Q: What does rev-vdW-DF2 give for CH$_{3}$N(CH$_{3}$)CH$_{2}$CHN(C)CH$_{3}$* on Al/Co-terminated CoAl(110)?
A: The shortest C–Co bond length between adsorbate and surface is 1.77 Å, the shortest C–Al bond length between adsorbate and surface is 2.44 Å, the shortest N–Al bond length between adsorbate and surface is 2.21 Å, the length of the longest C-N bond within the adsorbed species is 1.48 Å and the d(C–C) in the adsorbate is 1.52 Å.

Task: estimate the PBEsol + transition-state theory with r2SCAN vibrations result for TiSi [Pnma] (0.2 at.% excess Si) (remark: the same calculation in r2SCAN missed its lab check on diffusion in compounds; leaves out a mechanism that could be faster; a lower path may exist).
Answer: local Arrhenius slope −k$_{B}$ ∂ln D/∂(1/T) at 300 °C for net-transport, non-tracer D of whole formula units along a 3.88 eV, lg(D$_{∥a}$/(cm²/s)) for net, non-tracer transport of complete formula units, T = 100 °C -55.7, lg(D$_{∥a}$/(cm²/s)) for net, non-tracer transport of complete formula units, T = 300 °C -37.5 and lg(D$_{∥a}$/(cm²/s)) for net, non-tracer transport of complete formula units, T = 400 °C -32.4

Task: estimate the DD-RSH-CAM result for an aluminum interstitial in hexagonal cadmium sulfide (remark: a lower state may be missing; the guest may have taken a host atom's site; a charge may not be stable; this method missed its lab check).
Answer: ε(3+/2+) − E$_{v}$ 2.07 eV, E$_{c}$ − ε(3+/2+) 0.74 eV, ε(2+/1+) − E$_{v}$ 2.25 eV and E$_{c}$ − ε(2+/1+) 0.56 eV

Task: estimate the r2SCAN + Boltzmann transport with a constant mean free path result for O6 Rb1 Te2 [Fd-3m, cubic] (r2SCAN structure) (remark: this method missed its lab check; its Fermi surface is small, so slight doping could change this greatly; the mean Hall coefficient's sign depends on the scattering that is assumed; the bands' parts of the mean Hall coefficient nearly cancel, so unequal scattering could change even its sign).
Answer: ordinary low-field Hall coefficient R$_{H}$ at 295 K (negative for electrons) 44.9 ×10⁻¹⁰ m³/C

Task: estimate the r2SCAN result for a Ga atom (bonded to 4 O; 2.87 Å from the defect) at an O vacancy (charge +2; the missing O was bonded to 1 In, 1 Ga and 2 Zn; nearest metals Zn at 2.1 Å, Zn at 2.2 Å, Ga at 2.2 Å, In at 2.3 Å and Ga at 2.9 Å) in a-InGaZnO$_{4}$ model prepared by cooling at 3 K/ps (remark: such values missed their lab check; a learned potential made the glass).
Answer: gallium-71 quadrupolar coupling C_Q 16.0 MHz and asymmetry η$_{Q}$ of the quadrupole coupling tensor 0.69

Q: What does r2SCAN give for copper at the yttrium position in β-yttrium fluoride (remark: this charge state isn't settled)?
A: The minimum Cu–F interatomic distance in charge state +3 is 1.75 Å, the displacement of Cu from the lattice site in charge state +3 is 1.33 Å, the minimum Cu–F interatomic distance in charge state +1 is 1.86 Å, the displacement of Cu from the lattice site in charge state +1 is 0.55 Å, the minimum Cu–F interatomic distance in charge state 0 is 1.88 Å and the displacement of Cu from the lattice site in charge state 0 is 0.52 Å.

Q: What does r2SCAN+rVV10 give for polar Pca2₁ Hf$_{0.5}$Zr$_{0.5}$O$_{2}$ containing Nd on 12.5% of cation sites together with compensating O-site vacancies on 3.12% of O sites (stress-free, one quasi-random Hf14Zr14Nd4O62 cell, uniform polarization reversal through the tetragonal structure) (remark: not checked against measurements; the tetragonal structure is distorted; the reversed state isn't stable)?
A: The E$_{b}$ to reach the tetragonal phase is 22.0 meV per formula unit.

Task: estimate the r2SCAN + transition-state theory with r2SCAN vibrations result for V_Ru on hcp Ru(10-11) (ideal cut, lowest-energy termination) (remark: this method missed its lab check on pure metals' adatoms; may include the magnetism of the slab's underside; uses lower magnetic states in which it wasn't relaxed).
Answer: decimal logarithm of the defect diffusivity in cm²/s for surface migration along [010] at 300 °C -11.2, common logarithm of the surface mass-transport product δD (cm³/s) for diffusion along [010] at 100 °C -40.3, common logarithm of the surface mass-transport product δD (cm³/s) for diffusion along [010] at 300 °C -29.5 and common logarithm of the surface mass-transport product δD (cm³/s) for diffusion along [010] at 400 °C -26.5